{"formula": "first transition state in the aqueous cleavage of the Si-O bond of Si(OSiH3)(OH)2-OSiH3 (a cluster model of SiO2) by HF with HCl", "case": "3 further explicit waters, etchant at 1 mol/L, its parts already together, associative path; at this point: Si-F forms and 3 H transfers", "xc": "ωB97M-V/SMD//B3LYP-D4", "Si-O Wiberg bond order (bond to the leaving group)": 0.75, "intrinsic atomic orbital charge on the central Si [e]": 1.93, "intrinsic atomic orbital charge on the leaving O [e]": -1.01, "Si-F Wiberg bond order (forming bond)": 0.17}
{"formula": "second transition state in the aqueous cleavage of the Si-O bond of SiF2-O in the ring SiF2O(SiH2O)3 (a cluster model of SiO2) by HF2⁻", "case": "3 further explicit waters, etchant at 1 mol/L, associative path; at this point: Si-F forms and 2 H transfers", "xc": "ωB97M-V/SMD//B3LYP-D4", "Si-O Wiberg bond order (bond to the leaving group)": 0.57, "intrinsic atomic orbital charge on the central Si [e]": 1.96, "intrinsic atomic orbital charge on the leaving O [e]": -1.00, "Si-F Wiberg bond order (forming bond)": 0.19}
{"formula": "first intermediate in the aqueous cleavage of the Si-O bond of Si(OH)3-OAs(OH)2 (a cluster model of arsenic-doped oxide) by water", "case": "3 further explicit waters, in pure water, associative path; at this point: adduct", "xc": "ωB97M-V/SMD//B3LYP-D4", "Si-O Wiberg bond order (bond to the leaving group)": 0.60, "intrinsic atomic orbital charge on the central Si [e]": 1.85, "intrinsic atomic orbital charge on the leaving O [e]": -0.96}
{"formula": "aqueous Si(OH)3-OAl(OH)3⁻", "case": "before reaction begins at the bond denoted by the dash", "xc": "ωB97M-V/SMD//B3LYP-D4", "remark": "continuum solvation is poor at so high a charge", "Si-O Wiberg bond order (bond to the leaving group)": 0.81, "intrinsic atomic orbital charge on the central Si [e]": 1.94, "intrinsic atomic orbital charge on the leaving O [e]": -1.09, "HOMO energy [eV]": -10.406, "LUMO energy (may be a diffuse state) [eV]": 0.567}
{"formula": "the first transition state in the aqueous cleavage of the Si-O bond of SiF3-OAs(OH)2 (a cluster model of arsenic-doped oxide) by water", "case": "3 further explicit waters, in pure water, associative path; at this point: Si-O forms", "xc": "ωB97M-V/SMD//B3LYP-D4", "Si-O Wiberg bond order (bond to the leaving group)": 0.80, "intrinsic atomic orbital charge on the central Si [e]": 2.05, "intrinsic atomic orbital charge on the leaving O [e]": -0.97, "Si-O Wiberg bond order (forming bond)": 0.22}
{"formula": "second transition state for Si–O bond cleavage in the SiO2 cluster model Si(OSiH3)2(OCH3)-OSiH3 by HF and H3O⁺ in aqueous solution", "case": "3 further explicit waters, etchant at 1 mol/L, its parts already together, associative path; at this point: 2 H transfers", "xc": "ωB97M-V/SMD//B3LYP-D4", "Si-O Wiberg bond order (bond to the leaving group)": 0.44, "intrinsic atomic orbital charge on the central Si [e]": 1.91, "intrinsic atomic orbital charge on the leaving O [e]": -0.89}
{"formula": "the second intermediate in the aqueous cleavage of the Si-O bond of Si(OSiH3)F2-OSiH3 (a cluster model of SiO2) by water (helped by NH4⁺)", "case": "3 further explicit waters, etchant at 1 mol/L, associative path; at this point: adduct", "xc": "ωB97M-V/SMD//B3LYP-D4", "Si-O Wiberg bond order (bond to the leaving group)": 0.70, "intrinsic atomic orbital charge on the central Si [e]": 1.95, "intrinsic atomic orbital charge on the leaving O [e]": -1.02}
{"formula": "second transition state for Si–O bond cleavage in the SiO2 cluster model Si(OH)F2-OSiH3 by HF and H3O⁺ in aqueous solution", "case": "3 further explicit waters, etchant at 1 mol/L, its parts already together, associative path; at this point: H transfer", "xc": "ωB97M-V/SMD//B3LYP-D4", "Si-O Wiberg bond order (bond to the leaving group)": 0.47, "intrinsic atomic orbital charge on the central Si [e]": 2.04, "intrinsic atomic orbital charge on the leaving O [e]": -0.91}
{"formula": "intermediate in the aqueous cleavage of the Si-O bond of Si(OH)3-OH by HF", "case": "1 further explicit water, etchant at 1 mol/L, associative path; at this point: adduct", "xc": "ωB97M-V/SMD//B3LYP-D4", "Si-O Wiberg bond order (bond to the leaving group)": 0.36, "intrinsic atomic orbital charge on the central Si [e]": 1.94, "intrinsic atomic orbital charge on the leaving O [e]": -0.70, "Si-F Wiberg bond order (new bond)": 0.52}
{"formula": "third transition state in the aqueous cleavage of the Si-O bond of SiH(OH)2-OSiH3 (a cluster model of hydrogen silsesquioxane) by HF with H3O⁺", "case": "3 further explicit waters, etchant at 1 mol/L, its parts already together, associative path; at this point: Si-O breaks", "xc": "ωB97M-V/SMD//B3LYP-D4", "Si-O Wiberg bond order (bond to the leaving group)": 0.22, "intrinsic atomic orbital charge on the central Si [e]": 1.70, "intrinsic atomic orbital charge on the leaving O [e]": -0.88}
{"formula": "third transition state in the aqueous cleavage of the Si-O bond of Si(OH)3-OSiH3 (a cluster model of SiO2) by HF with HCl", "case": "3 further explicit waters, etchant at 1 mol/L, its parts already together, associative path; at this point: Si-O breaks", "xc": "ωB97M-V/SMD//B3LYP-D4", "Si-O Wiberg bond order (bond to the leaving group)": 0.20, "intrinsic atomic orbital charge on the central Si [e]": 1.96, "intrinsic atomic orbital charge on the leaving O [e]": -0.86}
{"formula": "transition state in the aqueous cleavage of the Si-O bond of Si(CH3)3-OSi(CH3)2(OSi(CH3)3) by acid hydrolysis with H3O⁺", "case": "3 further explicit waters, etchant at 1 mol/L, direct path with no adduct; at this point: Si-O forms and Si-O breaks", "xc": "ωB97M-V/SMD//B3LYP-D4", "Si-O Wiberg bond order (bond to the leaving group)": 0.46, "intrinsic atomic orbital charge on the central Si [e]": 1.51, "intrinsic atomic orbital charge on the leaving O [e]": -0.82, "Si-O Wiberg bond order (forming bond)": 0.17}